orthorhombic strontium calcium magnesium phosphide SrCaMgP2 (No. 36) by mBEEF -> theoretical E_gap 1.87 eV
tetragonal Fe-Ni-Ga compound Fe5NiGa2 (No. 139) by PBEsol+DMFT -> theoretical E_gap 0.00 eV
rhombohedral GaAlAsSb (No. 160), biaxial ε_∥ = -1%, (0001) plane by N12-SX -> theoretical E_gap 0.28 eV
tetragonal AgIn2PS2 (No. 119) by rMGGAC -> theoretical E_gap 1.10 eV
monoclinic barium lead vanadium oxide BaPb2V6O18 (No. 5), shear strain of +1.5% between the [001] and [010] directions by HSE06 -> theoretical E_gap 4.07 eV
layered lithium niobite, [11-20] axis strained uniaxially by +2% by GLLB-SC -> theoretical E_gap 2.10 eV
ZrTi2Pt3GeSi2 (Cm) by GGA-PBEsol -> theoretical E_gap 1.02 eV
3R-niobium disulfide, biaxial ε_∥ = +0.5%, (0001) plane by LDA (VWN) -> theoretical E_gap 0.00 eV [observed: unstrained NbS2 (phase not stated): band gap = 0 eV (a metal, no gap)]
orthorhombic Rb3ClI2 (No. 71) by HSE06 -> theoretical E_gap 4.84 eV
rhombohedral potassium indium chloride KInCl3 (No. 146), biaxial ε_∥ = -0.5%, (0001) plane by AK13 -> theoretical E_gap 2.87 eV
tetragonal Nb-Mo-Zn compound Nb2MoZn (No. 123), [110] axis strained uniaxially by -1.5% by HSE06 -> theoretical E_gap 0.00 eV
tetragonal Hf-Nb compound Hf4Nb3 (No. 139) by HSE06 -> theoretical E_gap 0.00 eV